crystal & space group & case & theory & remark & result \\
\hline
WSi2 & I4/mmm & C11b structure, in compression along [001], other stresses relaxed & r2SCAN & - & dilatation ΔV/V$_0$ at an applied compressive strain of 0.8% -0.5 %; dilatation ΔV/V$_0$ at an applied compressive strain of 2% -1.3 %; dilatation ΔV/V$_0$ at an applied compressive strain of 4% -2.6 %; dilatation ΔV/V$_0$ at an applied compressive strain of 6% -3.9 %; dilatation ΔV/V$_0$ at an applied compressive strain of 8% -5.2 %; dilatation ΔV/V$_0$ at an applied compressive strain of 10% -6.4 % \\
solution-phase reaction H$_2$O + GeF$_3$(SnH$_3$) → GeF$_3$(OH) + SnH$_4$ (solvent: water) & - & undissociated solutes at 1 mol L⁻¹ in pure water, no explicit solvent molecules & ωB97M-V/SMD//B3LYP-D4 & checked against only a few measurements & reaction Gibbs energy Δ$_r$G at 25 °C 50.0 kJ mol⁻¹; electronic reaction energy 69.4 kJ mol⁻¹ \\
Σ19 (532)[$\bar{1}$11] symmetric tilt grain boundary in CsCl-type IrAl & - & - & PBEsol & not checked against measurements; may depend on the cell's size & work of separation (W$_{sep}$) 3.65 J/m2 \\
an antiparallel bilayer of SnS2 on GaS in AbbA BaC stacking & - & sites lettered from the bottom, anions in capitals, strained to a common lattice & r²SCAN+rVV10 & not checked against measurements & valence-band maximum (VBM) energy referenced to the upper vacuum level, at a fraction 0.24 of the path from Γ to K -6.373 eV; share of the VBM partial charge density in layer 1 from the bottom 93 %; share of the VBM partial charge density in layer 2 from the bottom 7 %; vacuum-aligned CBM at M (top-side vacuum reference) -5.128 eV; proportion of the conduction-band-edge state localised in layer 1 from the bottom 2 %; proportion of the conduction-band-edge state localised in layer 2 from the bottom 98 % \\
β-Si$_3$N$_4$(0001) with NH$_2$ and NH coverages of 6.0 and 6.0 nm⁻² & - & band of the antisymmetric N-H stretch of hydrogen-bonded NH2 bonded to Hf and Si (one mode per cell) at the reacting site before the step N-HfCl3* + NH3 → N-HfCl2(NH2)* + HCl (earlier: HfCl4 binds at N-H and loses Cl as HCl), 1.5 nm² per periodic cell & PBEsol & such values missed their lab check in r2SCAN+rVV10 & harmonic frequency ω 3322 cm⁻¹ \\
diffusion of the Al self-interstitial along the Σ9 (221)[1-10] symmetric tilt grain boundary in CsCl-type NiAl & - & - & r2SCAN & not checked against measurements; the defect's lowest form includes an antisite, and might come apart & defect segregation energy with respect to bulk NiAl (negative = bound) -5.06 eV \\
aqueous half-reaction [Fe(NH3)6]³⁺ + e⁻ ⇌ [Fe(NH3)6]²⁺ & - & - & ωB97M-V/SMD//B3LYP-D4 with no outer waters and a literature proton hydration energy & this method missed its lab check; the method's mean absolute error on like measurements is 0.49 V & standard reduction potential E° versus the standard hydrogen electrode 0.97 V \\
the gas-phase ion-pair formation e⁻ + MoOCl(NMe2) → MoO(NMe2)⁺ + Cl⁻ + e⁻ & - & - & r²SCAN-D4//ωB97X-D3(BJ) & not checked against measurements; a ground state's spin is unsure & thermochemical onset at 0 K 8.16 eV \\
Al at the symmetric tilt GB in hcp Ru with boundary plane (11$\bar{2}$1) and tilt axis [1$\bar{1}$00] & - & substitutional at Ru site, 1.19 solute atoms/nm² & LAK + Landauer transport & the same calculation in r2SCAN missed its lab check on pure metals' clean boundaries; may not be converged & solute contribution to the specific grain boundary resistance 0.092 fΩ m²; specific resistance 0.489 fΩ m²; R̄ 43.4 %; areal Landauer conductance 0.8875 ×10¹⁵ S/m² \\
Ta in place of one Nb atom 3.3 Å below the Si-terminated NbSi2(10-12) surface & - & - & RPBE on rescaled rev-vdW-DF2 geometries & the same calculation in rev-vdW-DF2 missed its lab check on pure metals & Ta_Nb defect formation energy with chemical potentials from solid Ta and solid Nb 0.21 eV; ΔE$_{seg}$ (this site minus the equivalent site at 4.1 Å depth) -0.01 eV \\
amorphous indium gallium zinc oxide with an atomic ratio of In:Ga:Zn = 3:1:1 & - & O atom (bonded to 3 In and 1 Zn at 1.99 to 2.27 Å), sample 4, generated by quenching, no defect introduced & r²SCAN with semicore states & such values missed their lab check; a learned potential made the glass & ¹⁷O quadrupole coupling C_Q (eQV_zz/h) -3.17 MHz \\
wurtzite Al$_{0.67}$Sc$_{0.33}$N with Be on 4.17% of the cation sites and O on 4.17% of the anion sites & - & zero stress, single Al$_{30}$Sc$_{16}$Be$_2$N$_{46}$O$_2$ SQS, homogeneous polarization switching via the nonpolar h-BN-like phase & HSE06 on r²SCAN+rVV10 geometries & not checked against measurements & barrier height for polarization switching 90.9 meV per formula unit \\
amorphous In-Ga-Zn oxide (In:Ga:Zn = 1:1:4) & - & Zn atom (bonded to 4 O; 2.97 Å from the defect) at interstitial H (charge -1; as H on metal; nearest metals Zn at 1.6 Å, Zn at 1.8 Å, In at 2.9 Å, Zn at 3.0 Å and In at 3.3 Å) & r2SCAN & such values missed their lab check; a learned potential made the glass; usually not the lowest form at this charge & ⁶⁷Zn quadrupolar coupling constant C_Q 24.1 MHz; quadrupolar asymmetry parameter η$_Q$ 0.47 \\
low-density amorphous InGaZnO$_4$ (5.24 g/cm³) & - & O atom (bonded to 2 Ga and 1 Zn; to 2 Ga and 2 Zn without the defect; 2.82 Å from the defect) at interstitial H (charge +1; as a hydroxyl; nearest metals Ga at 2.4 Å, Ga at 2.5 Å, Zn at 2.9 Å, Zn at 3.1 Å and Ga at 3.2 Å) & LAK on r²SCAN geometries & such values missed their lab check; a learned potential made the glass; the sign means little, as η is near 1 & ¹⁷O quadrupole coupling C_Q (eQV_zz/h) 3.60 MHz \\
amorphous SiOCN with 11% H and one added Li atom & - & q = 0, average of the lowest-energy sites of the cells & DD-PBE0 on r²SCAN geometries & not checked against measurements; the glass is a bond-switching model; charge or spin leaves the guest in some cells & solution energy relative to a free Li atom -1.34 eV \\
a single Al adatom on Al(111) with Si in a quarter of its top layer & - & - & r²SCAN+rVV10 & the added element's arrangement is assumed & energy change upon incorporation by exchange with a surface atom -0.348 eV \\
clean Si(001)-(2×1) with one subsurface Sn atom just below the reaction site & - & reaction SiH2Cl2(g) → SiHCl2* + H* (dissociative adsorption) at the two atoms of one dimer (bare Si and bare Si), in-plane supercell area 2.36 nm² & transition-state theory on r²SCAN+rVV10 & this method missed its lab check on barriers & log10 of the rate constant in s⁻¹ from the adsorbed state at 800 °C 11.4; log10 of the rate constant in s⁻¹ from the adsorbed state at 1000 °C 11.5 \\
anatase-phase TiO$_2$ in which 1 Ga and 1 P replace Ti atoms in a cell of 16 formula units & - & space group P1, lowest-energy configuration sampled, fully relaxed at zero pressure, a ≤ b in the parent anatase frame, single domain, strain held fixed, 0 K & PBEsol & the same calculation in r2SCAN+rVV10 missed its lab check; the cell is polar, so this may be a frozen ferroelectric's response & average static dielectric constant 41.7; static dielectric tensor component ε$_{aa}$ 48.3; static dielectric constant along b 52.8; c-axis static κ 24.0 \\
freestanding (011)-oriented HfO$_2$ thin film 8 cation layers thick, cut from the ferroelectric orthorhombic Pca2_1 phase & - & c as the polar axis, biaxial strain of -3%, OH⁻/H⁺ adsorbed on the positive/negative polar surfaces, 1 each per 35 Å² & r²SCAN+rVV10 & not checked against measurements; it may have no barrier to the lower form; only metastable & average bond distance in metal layer 7 counting from the positively polarised surface 2.116 angstrom; average bond distance in metal layer 8 counting from the positively polarised surface 2.068 angstrom \\
hydroxylated α-Al$_2$O$_3$(0001) (15.3 bridging OH/nm²) & - & Cl atom (bonded to Ga; accepting 2 H bonds from O; one of 3 alike) of intact adsorbed GaCl3, areal coverage of 0.73 per square nanometer & r²SCAN+rVV10 & - & bonded Cl–Ga distance 2.17 angstrom; shortest d(H···A) of the accepted O–H···A hydrogen bonds 2.38 angstrom; vertical distance above the highest heavy atom of the adsorbate-free surface 2.8 angstrom \\
gas-phase pre-insertion complex of ZnCl$_2$ and SiCl$_2$ leading to Zn(SiCl$_3$)Cl & - & S = 0 & ωB97X-D3(BJ) & - & length of the Zn–Cl bond that is cleaved in the reaction 2.42 angstrom; Mayer bond index of the Zn-Cl bond that the reaction cleaves 0.44; r(Zn–Si) for the bond made in the reaction 2.91 angstrom; Mayer bond order for the zinc–silicon bond established in the course of the reaction 0.04; r(Si–Cl) for the bond made in the reaction 2.25 angstrom; Mayer bond order for the silicon–chlorine bond established in the course of the reaction 0.82 \\
reaction Mo(NH3)(Cp)* → Mo(NH3)* + (Cp)* on Mo/N-terminated β-Mo2N(001) & - & - & RPBE//rev-vdW-DF2 & this method puts whole depositions too far uphill & energy change of the surface reaction, each species adsorbed on its own 0.36 eV \\
loss of one H atom from adsorbed CH$_3$NH to the Hf/N-terminated HfN(100) surface, leaving CH$_3$N* and H* & - & - & optB88-vdW//rev-vdW-DF2 & not checked against measurements; the program warned about an electronic state & energy change of the surface reaction, each species adsorbed on its own 0.30 eV \\
interstitial hydrogen in amorphous gallium zinc oxide (Ga:Zn = 2:1) & - & 168-atom model no. 3 & HSE06 (relaxed in HSE06) & a learned potential made the glass; the activation energy is too high, to judge by measurements & long-range migration barrier from the lowest-energy site, charge state +1 1.43 eV \\